DFT results

At the ωB97X-D3(BJ) level, gaseous WCl(NH2)⁻ (quartet, anion of: amidochlorotungsten) shows a net atomic charge of tungsten in the Hirshfeld scheme of -0.32 e, a net atomic charge of chlorine in the Hirshfeld scheme of -0.41 e, a Hirshfeld group charge q(NH2) of the amido ligand of -0.27 e, a Hirshfeld ρ_s(W) of 2.87, a Hirshfeld ρ_s(Cl) of 0.08 and a Hirshfeld spin on NH2 of 0.06. At the HSE06 (relaxed in HSE06) level, H_i in a-In-Ga-O (In:Ga = 3:1) (Fermi level at the conduction band minimum, against ½H2) (remark: a learned potential made the glass; not checked against measurements; some of its traps are shallow in r2SCAN, and may ionise in a larger cell) shows a site-to-site variation (standard deviation) of ΔH_f for the defect with charge -1 of 0.48 eV and a site-to-site spread (1σ) in the formation energy of the -1 state with only the hydride counted for the -1 state of 0.34 eV. At the r2SCAN+rVV10 level, a surface Ru atom (bonded to H, 6 Al and 4 Ru, and to C of the adsorbate; 0.2 Å above the adsorbate-free surface's top heavy atom; one of 2 alike) beside intact adsorbed (benzene)(1,3-cyclohexadiene)ruthenium on bare RuAl(110) (coverage 1.00 per nm²) (remark: partly dissociated, with a bond stretched by over 18%; at best metastable, as a reacted form is lower) shows an interatomic distance between bonded Ru and H atoms of 1.88 Å, a shortest Ru–Al bond length of 2.57 Å, a d_max(Ru–Al) of 2.70 Å, a shortest Ru–Ru bond length of 2.85 Å, a largest bonded Ru–Ru distance of 3.12 Å and a bond length between surface Ru and adsorbate C of 2.38 Å. At the rev-vdW-DF2 level, a coherent epitaxial Re layer on the clean WC(0001) surface with W as the outermost substrate layer (remark: the same calculation in r2SCAN+rVV10 missed its lab check on wetting; a layer relaxed to another structure in this method) shows an incremental formation energy per atom of layer 1 vs. unstrained bulk metal (negative values indicate wetting) of 0.41 eV, an incremental formation energy per atom of layer 2 vs. unstrained bulk metal of -0.29 eV, a change in surface energy on adding the first monolayer, relative to the bulk metal of 0.90 J m⁻² and a mean adatom binding energy in the first ML, gas-phase atom reference (positive = bound) of 7.67 eV.